Computed values

Q: What does r²SCAN give for TaYEu2O6 (P2_1/c)?
A: The volume per atom is 13.9 Å³ per atom.

Task: estimate the r²SCAN result for potassium hexafluoroantimonate(V) (Ia-3).
Answer: volume per atom 16.3 Å³ per atom

Task: estimate the r²SCAN result for AmBaKO4 (I4mm).
Answer: volume per atom 17.7 Å³ per atom

Task: estimate the r2SCAN+rVV10 result for C13H11NS2 (P-1).
Answer: volume per atom 10.2 Å³ per atom

Task: estimate the r²SCAN result for PdZnCs2F6 (Fm-3m).
Answer: volume per atom 15.9 Å³ per atom

Q: What does r²SCAN give for Al3AuCu2Zr3 (P-62m)?
A: The volume per atom is 17.2 Å³ per atom.

Q: What does r²SCAN give for LuBaHO2 (P3_221)?
A: The volume per atom is 15.8 Å³ per atom.

Q: What does r²SCAN give for AlNa2RbF6 (P2_1/c)?
A: The volume per atom is 13.9 Å³ per atom.

Q: What does r2SCAN+rVV10 give for ordered Cs0.2Rb0.8H (Immm)?
A: The volume per atom is 27.3 Å³ per atom.

Task: estimate the r2SCAN+rVV10 result for UCa2Tl3S6 (C2/m).
Answer: volume per atom 26.0 Å³ per atom

Task: estimate the r2SCAN+rVV10 result for ScAgBi2 (P4/nmm).
Answer: volume per atom 24.3 Å³ per atom

Task: estimate the r²SCAN result for Sn4Ga3PdSr2 (P-4m2).
Answer: volume per atom 25.4 Å³ per atom